DFT results

Compound  Space group  Theory  Formation energy per atom [eV/atom]  measured
KMgP  P4/nmm  HSE06  -0.7  -
Zn15Lu4  C2/m, No. 12  r2SCAN  -0.3  -
Ni6TiGe  P4/mmm, No. 123  r2SCAN  -0.4  -
Ba3Cd2Sb4  C2/m  r2SCAN+rVV10  -1.0  -
BiHgK  P6_3/mmc, No. 194  r2SCAN  -0.4  -
SnNi8  I4/mmm, No. 139  r2SCAN  0.0  -
AgLuF4  Pnma, No. 62  HSE06  -3.2  -
NiF3 (nickel trifluoride)  R-3, No. 148  r2SCAN  -2.0  -
AuS2I  C2/m, No. 12  r2SCAN+rVV10  0.0  -
perovskite VSrO3  -  r2SCAN  -3.0  -
CuMnSe2  Pna21  r2SCAN  -0.5  -
TlCs2Br3  P-3m1, No. 164  PBE  -1.4  -
LiI (lithium iodide)  P6_3/mmc, No. 194  r2SCAN  -1.4  LiI (NaCl type, Fm-3m): formation enthalpy = -64.6 kcal/mol (298 K)
GdRhBiH2  P63/mmc  r2SCAN  -0.6  -
VAlF6  R-3, No. 148  r2SCAN+U  -3.5  -
BeU4Si3  Cmc2_1, No. 36  r2SCAN  -0.3  -
AcYCl6  P-3, No. 147  r2SCAN+rVV10  -2.8  -
LuLiTe2  P6_3mc, No. 186  r2SCAN+rVV10  -1.5  -
ZnK2O2  Ibam, No. 72  r2SCAN  -1.5  -
CrFeS3  R3c, No. 161  r2SCAN  -0.7  -
LaBiO2Te  I4mm  r2SCAN+rVV10  -2.2  -
CrTl2F6  P-3m1, No. 164  r2SCAN  -2.5  -
HoOBr (holmium oxybromide)  P4/ncc, No. 130  r2SCAN+rVV10  -3.3  -
GeSi7  I-42m, No. 121  PBE  0.0  -